{"formula": "Zr–Cs pair (neutral atoms, isolated)", "case": "lowest state found, E(AB) − E(A) − E(B)", "xc": "scalar-relativistic r²SCAN", "remark": "not checked against measurements", "interaction energy at a separation of 0.8 Å [eV]": 639.3, "interaction energy at a separation of 0.9 Å [eV]": 412.5, "interaction energy at a separation of 1 Å [eV]": 276.9}
{"formula": "isolated system of two neutral thallium atoms", "case": "lowest state found, E(AB) − E(A) − E(B)", "xc": "scalar-relativistic Hartree-Fock", "remark": "not checked against measurements; lacks spin-orbit coupling, which matters here", "interaction energy at a separation of 1.2 Å [eV]": 181.8, "interaction energy at a separation of 1.3 Å [eV]": 120.0, "interaction energy at a separation of 1.4 Å [eV]": 78.89, "interaction energy at a separation of 1.5 Å [eV]": 51.95, "interaction energy at a separation of 1.6 Å [eV]": 34.33, "interaction energy at a separation of 1.8 Å [eV]": 15.04}
{"formula": "an isolated pair of neutral Zn and Tc atoms", "case": "lowest electronic state found, relative to the separate atoms", "xc": "scalar-relativistic PBE0", "remark": "not checked against measurements", "interaction energy at a separation of 2.2 Å [eV]": 0.068, "interaction energy at a separation of 2.4 Å [eV]": -0.435}
{"formula": "Mn–Tc pair (neutral atoms, isolated)", "case": "lowest state found, E(AB) − E(A) − E(B)", "xc": "scalar-relativistic LDA", "remark": "not checked against measurements", "interaction energy at a separation of 2 Å [eV]": -3.101}
{"formula": "Mn–Sn pair (neutral atoms, isolated)", "case": "lowest state found, E(AB) − E(A) − E(B)", "xc": "scalar-relativistic CCSD(T)", "remark": "not checked against measurements", "interaction energy at a separation of 1.6 Å [eV]": 13.39, "interaction energy at a separation of 1.8 Å [eV]": 5.398, "interaction energy at a separation of 2 Å [eV]": 1.635, "interaction energy at a separation of 2.2 Å [eV]": -0.082, "interaction energy at a separation of 2.4 Å [eV]": -0.800}
{"formula": "C–Os pair (neutral atoms, isolated)", "case": "lowest state found, E(AB) − E(A) − E(B)", "xc": "scalar-relativistic MP2", "remark": "not checked against measurements; less sure, as one determinant describes the pair poorly", "interaction energy at a separation of 0.7 Å [eV]": 216.4}
{"formula": "Be–Re pair (neutral atoms, isolated)", "case": "lowest state found, E(AB) − E(A) − E(B)", "xc": "scalar-relativistic CCSD(T)", "remark": "not checked against measurements; lacks spin-orbit coupling, which matters here", "interaction energy at a separation of 0.7 Å [eV]": 160.0, "interaction energy at a separation of 0.8 Å [eV]": 96.72, "interaction energy at a separation of 0.9 Å [eV]": 59.23, "interaction energy at a separation of 1 Å [eV]": 37.19, "interaction energy at a separation of 1.1 Å [eV]": 23.66, "interaction energy at a separation of 1.2 Å [eV]": 15.21}
{"formula": "Ag–Pb pair (neutral atoms, isolated)", "case": "lowest state found, E(AB) − E(A) − E(B)", "xc": "scalar-relativistic PBE0", "remark": "not checked against measurements; lacks spin-orbit coupling, which matters here", "interaction energy at a separation of 1.2 Å [eV]": 139.9, "interaction energy at a separation of 1.3 Å [eV]": 90.79, "interaction energy at a separation of 1.4 Å [eV]": 58.60, "interaction energy at a separation of 1.5 Å [eV]": 37.72, "interaction energy at a separation of 1.6 Å [eV]": 24.14, "interaction energy at a separation of 1.8 Å [eV]": 9.198}
{"formula": "Zn–Zr pair (neutral atoms, isolated)", "case": "lowest state found, E(AB) − E(A) − E(B)", "xc": "scalar-relativistic ωB97M-V", "remark": "not checked against measurements", "interaction energy at a separation of 0.3 Å [eV]": 7744.3, "interaction energy at a separation of 0.35 Å [eV]": 5202.4, "interaction energy at a separation of 0.4 Å [eV]": 3624.2, "interaction energy at a separation of 0.45 Å [eV]": 2579.0, "interaction energy at a separation of 0.5 Å [eV]": 1891.0, "interaction energy at a separation of 0.6 Å [eV]": 1047.4}
{"formula": "an isolated pair of neutral Mg atoms", "case": "lowest electronic state found, relative to the separate atoms", "xc": "scalar-relativistic Hartree-Fock", "remark": "not checked against measurements", "interaction energy at a separation of 1.4 Å [eV]": 12.79, "interaction energy at a separation of 1.5 Å [eV]": 10.24, "interaction energy at a separation of 1.6 Å [eV]": 8.270, "interaction energy at a separation of 1.8 Å [eV]": 5.405, "interaction energy at a separation of 2 Å [eV]": 3.534, "interaction energy at a separation of 2.2 Å [eV]": 2.377}
{"formula": "O–Mo pair (neutral atoms, isolated)", "case": "lowest state found, E(AB) − E(A) − E(B)", "xc": "scalar-relativistic CCSD(T)", "remark": "not checked against measurements", "interaction energy at a separation of 0.7 Å [eV]": 213.7, "interaction energy at a separation of 0.8 Å [eV]": 117.4, "interaction energy at a separation of 0.9 Å [eV]": 64.26, "interaction energy at a separation of 1 Å [eV]": 34.56, "interaction energy at a separation of 1.1 Å [eV]": 17.40, "interaction energy at a separation of 1.2 Å [eV]": 7.183}
{"formula": "Zr–Re pair (neutral atoms, isolated)", "case": "lowest state found, E(AB) − E(A) − E(B)", "xc": "scalar-relativistic LDA", "remark": "not checked against measurements; lacks spin-orbit coupling, which matters here", "interaction energy at a separation of 1.8 Å [eV]": -4.464, "interaction energy at a separation of 2 Å [eV]": -6.362}
{"formula": "Ca–W pair (neutral atoms, isolated)", "case": "lowest state found, E(AB) − E(A) − E(B)", "xc": "scalar-relativistic LDA", "remark": "not checked against measurements; lacks spin-orbit coupling, which matters here", "interaction energy at a separation of 1.6 Å [eV]": 6.872, "interaction energy at a separation of 1.8 Å [eV]": 1.629, "interaction energy at a separation of 2 Å [eV]": -0.097, "interaction energy at a separation of 2.2 Å [eV]": -0.956, "interaction energy at a separation of 2.4 Å [eV]": -1.255, "interaction energy at a separation of 2.6 Å [eV]": -1.698}
{"formula": "Ne–Rh pair (neutral atoms, isolated)", "case": "lowest state found, E(AB) − E(A) − E(B)", "xc": "scalar-relativistic r²SCAN", "remark": "not checked against measurements", "interaction energy at a separation of 1.8 Å [eV]": 2.006, "interaction energy at a separation of 2 Å [eV]": 0.941, "interaction energy at a separation of 2.2 Å [eV]": 0.405, "interaction energy at a separation of 2.4 Å [eV]": 0.178, "interaction energy at a separation of 2.6 Å [eV]": 0.076, "interaction energy at a separation of 2.8 Å [eV]": 0.029}
{"formula": "an isolated pair of neutral Mn and Zn atoms", "case": "lowest electronic state found, relative to the separate atoms", "xc": "scalar-relativistic CCSD(T)", "remark": "not checked against measurements", "interaction energy at a separation of 1.3 Å [eV]": 26.54, "interaction energy at a separation of 1.4 Å [eV]": 18.06, "interaction energy at a separation of 1.5 Å [eV]": 12.57, "interaction energy at a separation of 1.6 Å [eV]": 8.866, "interaction energy at a separation of 2 Å [eV]": 2.519, "interaction energy at a separation of 2.2 Å [eV]": 1.300}
{"formula": "an isolated pair of neutral Cu and Ru atoms", "case": "lowest electronic state found, relative to the separate atoms", "xc": "scalar-relativistic PBE0", "remark": "not checked against measurements", "interaction energy at a separation of 1.3 Å [eV]": 29.08, "interaction energy at a separation of 1.4 Å [eV]": 18.11, "interaction energy at a separation of 1.5 Å [eV]": 11.25, "interaction energy at a separation of 1.6 Å [eV]": 6.485, "interaction energy at a separation of 1.8 Å [eV]": 1.344, "interaction energy at a separation of 2 Å [eV]": -0.734}
{"formula": "an isolated pair of neutral Rh and W atoms", "case": "lowest electronic state found, relative to the separate atoms", "xc": "scalar-relativistic LDA", "remark": "not checked against measurements; lacks spin-orbit coupling, which matters here", "interaction energy at a separation of 1.1 Å [eV]": 132.2, "interaction energy at a separation of 1.2 Å [eV]": 77.38, "interaction energy at a separation of 1.3 Å [eV]": 43.65, "interaction energy at a separation of 1.4 Å [eV]": 22.90, "interaction energy at a separation of 1.5 Å [eV]": 10.24, "interaction energy at a separation of 1.6 Å [eV]": 2.654}
{"formula": "Mn–Os pair (neutral atoms, isolated)", "case": "lowest state found, E(AB) − E(A) − E(B)", "xc": "scalar-relativistic PBE0", "remark": "not checked against measurements; lacks spin-orbit coupling, which matters here", "interaction energy at a separation of 1.6 Å [eV]": 3.657, "interaction energy at a separation of 1.8 Å [eV]": 0.889, "interaction energy at a separation of 2 Å [eV]": -0.637}
{"formula": "an isolated pair of neutral Ar and Cs atoms", "case": "lowest electronic state found, relative to the separate atoms", "xc": "scalar-relativistic PBE0", "remark": "not checked against measurements", "interaction energy at a separation of 3.25 Å [eV]": 0.145, "interaction energy at a separation of 3.5 Å [eV]": 0.073, "interaction energy at a separation of 3.75 Å [eV]": 0.040}
{"formula": "O–La pair (neutral atoms, isolated)", "case": "lowest state found, E(AB) − E(A) − E(B)", "xc": "scalar-relativistic r²SCAN", "remark": "not checked against measurements", "interaction energy at a separation of 0.2 Å [eV]": 8122.8, "interaction energy at a separation of 0.25 Å [eV]": 4988.8, "interaction energy at a separation of 0.3 Å [eV]": 3292.6, "interaction energy at a separation of 0.4 Å [eV]": 1627.6, "interaction energy at a separation of 0.45 Å [eV]": 1173.0, "interaction energy at a separation of 0.5 Å [eV]": 859.8}
{"formula": "an isolated pair of neutral Ru and Xe atoms", "case": "lowest electronic state found, relative to the separate atoms", "xc": "scalar-relativistic PBE0", "remark": "not checked against measurements", "interaction energy at a separation of 2.4 Å [eV]": 0.823, "interaction energy at a separation of 2.6 Å [eV]": 0.482, "interaction energy at a separation of 2.8 Å [eV]": 0.208, "interaction energy at a separation of 3 Å [eV]": 0.086, "interaction energy at a separation of 3.25 Å [eV]": 0.022}
{"formula": "an isolated pair of neutral Sc and Hg atoms", "case": "lowest electronic state found, relative to the separate atoms", "xc": "scalar-relativistic CCSD(T)", "remark": "not checked against measurements", "interaction energy at a separation of 1.1 Å [eV]": 113.8, "interaction energy at a separation of 1.2 Å [eV]": 76.16, "interaction energy at a separation of 1.3 Å [eV]": 51.84, "interaction energy at a separation of 1.4 Å [eV]": 35.91, "interaction energy at a separation of 1.5 Å [eV]": 25.11, "interaction energy at a separation of 1.6 Å [eV]": 17.73}
{"formula": "an isolated pair of neutral Ti and Tc atoms", "case": "lowest electronic state found, relative to the separate atoms", "xc": "scalar-relativistic ωB97M-V", "remark": "not checked against measurements", "interaction energy at a separation of 0.6 Å [eV]": 912.3, "interaction energy at a separation of 0.7 Å [eV]": 524.5, "interaction energy at a separation of 0.8 Å [eV]": 295.3, "interaction energy at a separation of 0.9 Å [eV]": 168.8, "interaction energy at a separation of 1 Å [eV]": 97.76, "interaction energy at a separation of 1.1 Å [eV]": 56.25}
{"formula": "Be–Ag pair (neutral atoms, isolated)", "case": "lowest state found, E(AB) − E(A) − E(B)", "xc": "scalar-relativistic MP2", "remark": "not checked against measurements", "interaction energy at a separation of 0.125 Å [eV]": 8637.3, "interaction energy at a separation of 0.15 Å [eV]": 6267.2, "interaction energy at a separation of 0.2 Å [eV]": 3708.8, "interaction energy at a separation of 0.25 Å [eV]": 2386.2, "interaction energy at a separation of 0.3 Å [eV]": 1581.1, "interaction energy at a separation of 0.35 Å [eV]": 1077.3}
{"formula": "Mg–Ca pair (neutral atoms, isolated)", "case": "lowest state found, E(AB) − E(A) − E(B)", "xc": "scalar-relativistic MP2", "remark": "not checked against measurements; less sure, as one determinant describes the pair poorly", "interaction energy at a separation of 1.4 Å [eV]": 19.11, "interaction energy at a separation of 1.5 Å [eV]": 14.40, "interaction energy at a separation of 1.6 Å [eV]": 11.23, "interaction energy at a separation of 1.8 Å [eV]": 7.360, "interaction energy at a separation of 2.4 Å [eV]": 2.329, "interaction energy at a separation of 2.6 Å [eV]": 1.683}
{"formula": "S–Ir pair (neutral atoms, isolated)", "case": "lowest state found, E(AB) − E(A) − E(B)", "xc": "scalar-relativistic ωB97M-V", "remark": "not checked against measurements; lacks spin-orbit coupling, which matters here", "interaction energy at a separation of 1 Å [eV]": 124.6, "interaction energy at a separation of 1.1 Å [eV]": 75.87, "interaction energy at a separation of 1.2 Å [eV]": 45.23, "interaction energy at a separation of 1.3 Å [eV]": 25.99, "interaction energy at a separation of 1.4 Å [eV]": 13.83, "interaction energy at a separation of 1.5 Å [eV]": 6.159}
{"formula": "V–W pair (neutral atoms, isolated)", "case": "lowest state found, E(AB) − E(A) − E(B)", "xc": "scalar-relativistic MP2", "remark": "not checked against measurements; lacks spin-orbit coupling, which matters here; less sure, as one determinant describes the pair poorly", "interaction energy at a separation of 2 Å [eV]": -1.939}
{"formula": "He–Zr pair (neutral atoms, isolated)", "case": "lowest state found, E(AB) − E(A) − E(B)", "xc": "scalar-relativistic LDA", "remark": "not checked against measurements", "interaction energy at a separation of 1.3 Å [eV]": 4.827, "interaction energy at a separation of 1.4 Å [eV]": 2.850, "interaction energy at a separation of 1.5 Å [eV]": 1.616, "interaction energy at a separation of 1.6 Å [eV]": 0.873, "interaction energy at a separation of 1.8 Å [eV]": 0.143, "interaction energy at a separation of 2 Å [eV]": -0.046}
{"formula": "Mn–Ge pair (neutral atoms, isolated)", "case": "lowest state found, E(AB) − E(A) − E(B)", "xc": "scalar-relativistic MP2", "remark": "not checked against measurements", "interaction energy at a separation of 1.8 Å [eV]": 2.524, "interaction energy at a separation of 2 Å [eV]": 0.219, "interaction energy at a separation of 2.2 Å [eV]": -0.778}
{"formula": "P–V pair (neutral atoms, isolated)", "case": "lowest state found, E(AB) − E(A) − E(B)", "xc": "scalar-relativistic PBE0", "remark": "not checked against measurements", "interaction energy at a separation of 0.15 Å [eV]": 11773.5, "interaction energy at a separation of 0.2 Å [eV]": 6743.1, "interaction energy at a separation of 0.25 Å [eV]": 4304.9, "interaction energy at a separation of 0.3 Å [eV]": 2892.6, "interaction energy at a separation of 0.35 Å [eV]": 1965.8, "interaction energy at a separation of 0.4 Å [eV]": 1379.6}
{"formula": "Ge–Sb pair (neutral atoms, isolated)", "case": "lowest state found, E(AB) − E(A) − E(B)", "xc": "scalar-relativistic LDA", "remark": "not checked against measurements", "interaction energy at a separation of 0.7 Å [eV]": 778.1, "interaction energy at a separation of 0.8 Å [eV]": 474.1, "interaction energy at a separation of 0.9 Å [eV]": 287.7, "interaction energy at a separation of 1 Å [eV]": 175.9, "interaction energy at a separation of 1.1 Å [eV]": 109.5, "interaction energy at a separation of 1.2 Å [eV]": 69.17}
{"formula": "Mg–Ti pair (neutral atoms, isolated)", "case": "lowest state found, E(AB) − E(A) − E(B)", "xc": "scalar-relativistic LDA", "remark": "not checked against measurements", "interaction energy at a separation of 1 Å [eV]": 65.33, "interaction energy at a separation of 1.1 Å [eV]": 42.46, "interaction energy at a separation of 1.2 Å [eV]": 27.75, "interaction energy at a separation of 1.3 Å [eV]": 18.47, "interaction energy at a separation of 1.4 Å [eV]": 12.64, "interaction energy at a separation of 1.5 Å [eV]": 8.829}